Calculated properties

Ca3Mg4Ag4 (Immm, #71)
functional: DFT (r2SCAN)
minimum magnesium–silver bond distance d_min: 2.79 Å
minimum calcium–silver bond distance d_min: 3.20 Å

C20H12Br5I (P-1)
functional: r2SCAN+rVV10
minimum carbon–hydrogen bond distance d_min: 1.08 Å
C–C nearest-neighbor distance: 1.38 Å
minimum carbon–bromine bond distance d_min: 1.90 Å
minimum carbon–iodine bond distance d_min: 2.10 Å

TlGa2F9 (P321, #150)
functional: DFT (r2SCAN)
minimum gallium–fluorine bond distance d_min: 1.89 Å
minimum thallium–fluorine bond distance d_min: 2.17 Å

LaNiZn2Ga (Imm2)
functional: DFT (r2SCAN)
minimum nickel–zinc bond distance d_min: 2.41 Å
minimum nickel–gallium bond distance d_min: 2.43 Å
minimum lanthanum–zinc bond distance d_min: 3.21 Å

Li2Cu2PoO6 (C2/m)
functional: DFT (r2SCAN)
minimum copper–oxygen bond distance d_min: 1.94 Å
minimum lithium–oxygen bond distance d_min: 2.00 Å
minimum polonium–oxygen bond distance d_min: 2.05 Å

Y2CuB4O10 (P21/c)
functional: r2SCAN+U
minimum boron–oxygen bond distance d_min: 1.41 Å
minimum copper–oxygen bond distance d_min: 1.94 Å
minimum yttrium–oxygen bond distance d_min: 2.21 Å

CsAg5Cl8 (P-1)
functional: r2SCAN+rVV10
minimum silver–chlorine bond distance d_min: 2.50 Å
minimum cesium–chlorine bond distance d_min: 3.53 Å

TlNbV2O8 (Pnma, #62)
functional: DFT (r2SCAN)
minimum vanadium–oxygen bond distance d_min: 1.62 Å
minimum niobium–oxygen bond distance d_min: 1.96 Å
minimum thallium–oxygen bond distance d_min: 2.66 Å